Computed values

[r²SCAN+rVV10] a-SiCN:H with 39 at.% H (modeled as Si₃₆N₂₂C₂₈H₅₄), reaction Si-C + CH3OH → Si-OCH3 + H-C of one molecule with one Si-C bond, one representative 1.9 Å Si–C bond, first shell of attacked Si: 1 N + 3 C, of leaving C: 1 H + 3 Si at 104°, 110° and 121° from the bond, values for the reacted structure (remark: the glass is a bond-switching model): distance from the attacked Si to the leaving C = 2.70 Å, distance from the attacked Si to the molecule's O = 1.69 Å, distance from the molecule's O to the transferred H = 2.55 Å, distance from the leaving C to the transferred H = 1.11 Å
[rev-vdW-DF2] Nb atom occupying the B lattice site of a freestanding h-BN single layer (remark: the electrons may not be bound; the conduction band edge is a weakly bound state; such values missed their lab check): transition level below conduction band (0/-1) = 0.41 eV
[binary-encounter-Bethe (BEB) theory on Hartree-Fock orbitals with an ωB97M-V threshold] gaseous COS, name: carbonyl sulfide (remark: not checked against measurements): total electron-impact ionization cross section at 12 eV = 0.173 Å², total electron-impact ionization cross section at 15 eV = 0.842 Å², total electron-impact ionization cross section at 20 eV = 1.91 Å², total electron-impact ionization cross section at 30 eV = 3.74 Å², total electron-impact ionization cross section at 50 eV = 5.33 Å², total electron-impact ionization cross section at 70 eV = 5.73 Å²
[B2GP-PLYP-D3(BJ)//ωB97X-D3(BJ)] gas-phase dissociative ionization e⁻ + SeMe(NCO) → Se(NCO)⁺ + CH3 + 2 e⁻ (remark: not checked against measurements): thermochemical threshold energy at 0 K = 11.53 eV